Simulation summary

CuCl adsorbed on Al-terminated θ-CuAl2(001) precovered with 2.7 Al per nm², A = 1.46 nm² by rev-vdW-DF2 (remark: the surface itself rearranges; an adsorbed state may be short-lived) => shortest bond from adsorbate Cu to surface Al 2.44 Å, shortest bond from adsorbate Cl to surface Al 2.23 Å, Cu-Cl bond length within the adsorbate 2.44 Å